Computed values

compound & space group & method & remark & formation energy referenced to the F-43m phases of MoCrMnAl and MoWMnAl [meV/atom] & Poisson's ratio (Hill) & vL (polycrystal) [km s⁻¹] & vt (polycrystal) [km s⁻¹] & θD^el [K] \\
\hline
Mo4CrW3Mn4Al4 & P-43m & r²SCAN & not the ground state; doubtful & 6.003 & 0.307 & 5.308 & 2.799 & 378.5 \\